## NH2 adsorbed on Rh(111) precovered with 6.0 N per nm², 1.01 nm² cell
rev-vdW-DF2 results
remark: the layer has a lower arrangement that the search missed
minimum adsorbate–surface N–Rh distance: 2.04 Å
intra-adsorbate N–H bond length: 1.02 Å